Hf2Si2O5N2 (amorphous), reaction Si-O + HCl → Si-Cl + H-O of one molecule with one Si-O bond, attack on Si bonded to 3 O and 1 N, cleaving one 1.61 Å bond to O that bridges 2 Si at 176°, site chosen for low TS energy by r2SCAN+rVV10 (remark: a learned potential made the glass; the attacked bond doesn't fully break) -> ΔZPE of reaction (vs. free molecule + bare glass) 0.11 eV
α-Al2O3 (R-3c), Tc on Al's site, charge +1, spin 3/2, about C3 symmetry, nucleus: Tc with 6 O at 1.96 to 2.00 Å, part of the defect and with the most spin by HSE06 hybrid DFT (remark: transition-metal guests' couplings missed their lab check; the orbital term is left out, and may be large) -> principal value of A(⁹⁹Tc) smallest in magnitude -339 MHz, ⁹⁹Tc principal hyperfine coupling constant of intermediate magnitude -345 MHz, largest-magnitude principal component of the technetium-99 hyperfine interaction -345 MHz, core-polarisation contribution to the ⁹⁹Tc Fermi contact term -78.8 MHz
the first transition state in the aqueous cleavage of the Si-N bond of Si(OSiH3)3-NHSiH3 (a cluster model of silicon oxynitride) by water (helped by NH3), 3 further explicit waters, etchant at 1 mol/L, associative path; at this point: Si-O forms by B3LYP-D4/C-PCM -> distance between the central Si and the leaving N 1.709 angstrom, absolute value of the imaginary frequency 96 cm⁻¹, length of the forming Si–O bond 2.264 angstrom, angle between the forming bond and the leaving-group bond 82 degrees
the aqueous conversion of [ReO2(C6H6O7)(OH)(H2O)] (distorted octahedral, singlet, ligand bound by 1 alcohol O and 1 carboxyl O, protonated at carboxyl O ×2) to [ReO2(C6H6O7)(OH)] (octahedral, singlet, ligand bound by 1 alcohol O and 2 carboxyl O, protonated at carboxyl O ×2), balanced by liquid water; ligand, in any protonation state: citrate by LC-ωPBE-D3(BJ)/SMD//B3LYP-D4 with no outer waters (remark: not checked against measurements) -> standard-state Gibbs free energy change (25 °C) -19.4 kJ/mol